DFT results

r²SCAN predicts that neutral H at an interstitial site in monoclinic PZT 50/50 (Pm, no. 6) (30-atom cell) (remark: doubtful) has a total spin moment per cell of 0.999 μ_B and a largest local spin magnetic moment μ_spin of 0.441 μ_B.
r2SCAN+rVV10 gives Sn on the Al site (site 2 of 3) in rhombohedral Al3As7Ga4 (R3m, no. 160) (1 in 9) (remark: doubtful) a total spin moment per cell of 0.355 μ_B and a largest local spin magnetic moment μ_spin of 0.052 μ_B.
LDA predicts that Cu on the Mn site in rhombohedral manganese sulfide (R-3m, no. 166) (1 in 14) has a total spin moment per cell of 4 μ_B and a largest local spin magnetic moment μ_spin of 4.091 μ_B.
LDA predicts that a neutral Hg vacancy in HgAlInS2Se2 (C2) (35-atom cell) has a total spin moment per cell of 1.946 μ_B and a largest local spin magnetic moment μ_spin of 0.488 μ_B.
PBE predicts that Mn on the Li site in ferroelectric lithium tantalate (R3c, no. 161) (1 in 8) (remark: doubtful: the moment doesn't fit the electron count, so bands are partly filled on this k-mesh) has a total spin moment per cell of 4.823 μ_B and a largest local spin magnetic moment μ_spin of 4.374 μ_B.
LDA gives a neutral N self-interstitial in monoclinic N4OSeSi4 (Cm, no. 8) (30-atom cell) a total spin moment per cell of 1 μ_B and a largest local spin magnetic moment μ_spin of 0.507 μ_B.
PBE gives N on the O site in ceria (CeO2) (1 in 16) a total spin moment per cell of 1 μ_B and a largest local spin magnetic moment μ_spin of 0.415 μ_B.
PBE+D3(BJ) gives Br on the S site in trigonal Ga2In2SSe3 (P3m1, no. 156) (1 in 4) (remark: doubtful: the moment doesn't fit the electron count, so bands are partly filled on this k-mesh) a total spin moment per cell of 0.669 μ_B and a largest local spin magnetic moment μ_spin of 0.045 μ_B.